Calculated properties

## Tl3SO4F [Fm-3m, cubic]
HSE06 results
computed band gap: 3.53 eV

## stibnite-type BiSbSe3
r2SCAN+D4 results
formation energy: -0.36 eV per atom